Computed values

bcc W Σ17(530)/[001] symmetric tilt GB with C solute atoms, 1.14 solute atoms per nm² | r2SCAN meta-GGA (remark: this method missed its lab check) | lowest segregation energy E_seg,min with respect to the most stable solute site in bulk W (negative if bound): -2.83 eV